First-principles data

crystal & space group & functional & result \\
\hline
HfTi4S4Se6 & P3m1 & HSE06+D3(BJ) & bulk modulus 47 GPa \\
NiPtRu$_2$ & No. 123 & DFT-PBEsol & volume 13.1 Å³ per atom \\
CuHfRh$_2$ & No. 123 & DFT (r2SCAN) & formation energy -0.69 eV per atom \\
TiRuNiZn & Pmmm & rSCAN & density of states within about 0.2 eV of the Fermi level 0.235 states/eV per atom; mean Fermi velocity 3.749 10⁵ m/s \\